Calculations on orthorhombic YNiSi<sub>2</sub> (Cmcm) with derived from the RPA on formation and cohesion (on PBEsol's orbitals) yield a −ΔH<sub>f</sub> per unit mass (RPA) of 1.546 kJ/g.